We ran DFT-r2SCAN on Rb$_2$AcScS$_4$ [P2/m] and found that its r2SCAN band gap without spin-orbit coupling is 2.37 eV. We ran DFT-r2SCAN on Y$_4$CS$_3$ [Cmmm] and found that its position of the reflectivity dip is 390 nm and its reflectance at the dip minimum is 16 %.